First-principles data

*AlCl₃ + *NiCl₂ → *AlCl₄ + *NiCl on Al-terminated Ni₂Al₃(101̄1) by rev-vdW-DF2 → d(Ni–Cl) at the transition state for the bond being cleaved 2.97 Å, forming Al-Cl bond distance at the TS 3.58 Å, magnitude of the imaginary vibrational wavenumber at the saddle point, slab kept rigid 78 1/cm, net atomic Bader charges summed over the adsorbate in the transition state -4.12 e, ZPE correction to E$_a$,fwd -0.01 eV
reaction Ni(tmeda)Cl2* → Ni(tmeda)Cl* + Cl* on Al/Ni-terminated NiAl(110) precovered with 5.5 C2H5 per nm², 1.64 nm² cell, tmeda: tetramethylethylenediamine by rev-vdW-DF2 (remark: the layer has a lower arrangement that the search missed; the saddle has no imaginary mode on a rigid slab; the layer rearranges into a higher form than its reference, and a lower one may exist; the search may have missed a lower arrangement of the layer) → d(Ni–Cl) at the transition state for the bond being cleaved 3.31 Å, net atomic Bader charges summed over the adsorbate in the transition state -0.69 e, ZPE correction to E$_a$,fwd -0.02 eV